[DFT (PBE)] La3Os2O10 [C2/m]: site magnetic moment (max.) = 0.19 Bohr magnetons, net magnetization = 0.00 T, abs((N_↑ − N_↓)/(N_↑ + N_↓)) at E_F = 0.0 %, E(lowest non-FM order) − E(FM) = -1 meV per magnetic atom
[r²SCANh] Li₂ZnO₂ [No. 82]: calculated energy gap = 3.95 eV